Calculated properties

LDA predicts that CrTaNbN$_{3}$ (P3m1, No. 156) (remark: doubtful: it includes the strain energy of another functional's geometry) has an E$_{f}$ of -1.4 eV per atom.

PET-MAD-S 1.6+D3(BJ) (machine-learned potential) gives Cu$_{2}$TeI$_{6}$ (R-3, No. 148) (remark: without LO-TO splitting) a top zone-centre optical mode of 186 1/cm.

optPBE-vdW gives Ag2CdSnSe2Te2 (C2) an E$_{f}$ of -0.3 eV per atom.

PBEsol predicts that Zr$_{2}$MnZn (P4/mmm, No. 123) (at a pressure of 7.5 GPa) has a volume of 16 A^3/atom.